DFT results

Si-site As at the Σ11 symmetric tilt grain boundary with (113) boundary plane and [1-10] tilt axis in fluorite CoSi2, substituting on the most compressed Si site, one solute atom per 0.94 nm²
functional: DFT-r2SCAN
remark: not checked against measurements
ΔE_seg from a substitutional site in bulk CoSi2 (negative = attractive): 0.36 eV

gas-phase reaction SiCl2I2 → SiCl2 + I2
functional: rev-vdW-DF2//PBE0-D3(BJ)
remark: the same calculation in ωB97M-V missed its lab check on main-group barriers
ΔH‡ at 298 K for one step: 256.7 kJ/mol

the reaction SiBrI* → SiI* + Br* on Si/Ti-terminated C54-TiSi2(131) (axes a < b < c)
functional: harmonic transition-state theory on RPBE//rev-vdW-DF2
remark: the surface itself rearranges; a lower minimum than the products' lies just after the saddle; the barrier may be far too high, as the path may not begin at the reactant's lowest pose; the saddle is mainly another motion than the bond's breaking
log10(k_rev/s⁻¹) at 300 °C, per site at unit coverages: 7.5

wurtzite GaN with Ca on 12.5% of the cation sites and Ti on 12.5% of the cation sites, stress-free, one quasi-random Ga36Ca6Ti6N48 cell
functional: DFT-PBEsol
remark: the same calculation in r2SCAN+rVV10 missed its lab check
ε_xx^∞ (x ⊥ c): 6.45
high-frequency dielectric constant parallel to the c axis: 6.69

alpha-Ga2O3, P incorporated on the Ga sublattice (P_Ga), neutral, 1e20 defects/cm³
functional: r²SCAN + T-matrix and Boltzmann transport
remark: this method missed its lab check
lattice thermal conductivity perpendicular to the c axis at room temperature: 14.1 W/mK
c-axis lattice thermal conductivity κ_L at room temperature: 14.5 W/mK

cubic BN, Cl incorporated on the N sublattice (Cl_N), with the pure elements as reservoirs
functional: r²SCAN with HSE06 band edges
remark: not converged with the cell's size; an unsure finite-size correction; not checked against measurements
formation energy with the Fermi level at midgap: 9.12 eV
equilibrium charge state for a mid-gap Fermi level: 2 e

bare monoclinic ZrO2(-111), ordered monolayer of the carboxylic acid C7H6O2 (R-COOH → RCOO* + H*, R = phenyl, H* on a surface anion), 2.25 molecules per nm², 1 per cell
functional: rev-vdW-DF2
average number of molecule–surface bonds: 2 per molecule
mean bonding distance between oxygen in the molecule and zirconium in the surface: 2.24 Å

gaseous W(CO)2(NO)⁻, anion of: dicarbonyl(nitrosyl)tungsten
functional: ωB97M-V//ωB97X-D3(BJ)
remark: a ground state's spin is unsure; spin-contaminated
GS spin multiplicity: 1